First-principles data

bare wz-ZnO(10-10), recoil ejection of O from the surface, kick along the outward normal to the O atom, which has 4 O-Zn bonds to the surface and lies 0.99 Å below the highest atom, 1.34 nm² cell at 0 K, one trajectory after a recoil of 8.016 eV by r²SCAN molecular dynamics => force pulling the O back (at 5.56 fs) 1.53 eV/Å, force pulling the O back (at 11.4 fs) 1.76 eV/Å, force pulling the O back (at 16.59 fs) 3.31 eV/Å, force pulling the O back (at 23.8 fs) 3.74 eV/Å, force pulling the O back (at 33.14 fs) 1.84 eV/Å, force pulling the O back (at 42.72 fs) 1.43 eV/Å
aminated m-HfO$_{2}$(001) bearing 3.8 μ-NH$_{2}$ and 3.8 μ-OH per nm², recoil ejection of O from the surface, kick along the outward normal to the O atom, which has 2 O-Hf bonds to the surface and lies 1.25 Å below the highest atom, 1.06 nm² cell at 0 K, one trajectory after a recoil of 11.03 eV by r²SCAN molecular dynamics => force pulling the O back (at 55.24 fs) 0.58 eV/Å, force pulling the O back (at 67.24 fs) 0.37 eV/Å